According to transition-state theory on HSE06-D3(BJ)//r2SCAN+rVV10, tetrakis(dimethylamido)hafnium adsorbed on a full inhibitor layer of isopropanol (bound by iPrOH + OH* → C3H7O* + H2O; 5.0 per nm²) on amorphous HfO2 with 6.7 OH/nm² (1.19 nm² cell, gas at 10 Pa) (remark: not checked against measurements; one patch of a glass that a learned potential made; with estimated vibrations) has a base-10 logarithm of the equilibrium fractional coverage of the intact adsorbate at 250 °C, without reactions of -8.7.